Compound & Space group & Method & Remark & Result \\
\hline
C$_{3}$Cr$_{2}$S$_{3}$V$_{4}$ & C2/c & r2SCAN & - & plasma frequency 0.54 eV; Fermi-surface rms average of v$_{F}$ 1.22 ×10⁵ m/s; product of electrical resistivity ρ and carrier mean free path λ 275 ×10⁻¹⁶ Ω m²; ħω_p,min 0.50 eV; highest plasma frequency ω$_{p}$ in any direction 0.58 eV; ρλ along the most favorable axis 243 ×10⁻¹⁶ Ω m² \\
La4GeBiS2 & P2/m & r²SCAN+rVV10 & - & principal EFG component V$_{zz}$ at the Ge site 1.10 ×10²¹ V/m²; asymmetry parameter η of the Ge EFG tensor 0.53; size of the Ge NMR quadrupolar coupling C$_{Q}$ 5.21 MHz; position of the highest-frequency peak in the germanium NQR spectrum 0.848 MHz; principal EFG component V$_{zz}$ at the Bi site 4.99 ×10²¹ V/m²; asymmetry parameter η of the Bi EFG tensor 0.94 \\
C$_{17}$H$_{15}$N$_{3}$S$_{2}$ & P$\bar{1}$ & r²SCAN+rVV10 & - & shortest H–N bond length 1.04 angstrom; shortest C–H bond length 1.08 angstrom; shortest C–N bond length 1.28 angstrom; closest C–C contact distance 1.33 angstrom; shortest C–S bond length 1.67 angstrom \\
MoO$_{6}$Tm$_{2}$ & C2/c & HSE06 & 4f levels left out & computed E$_{gap}$ 3.28 eV \\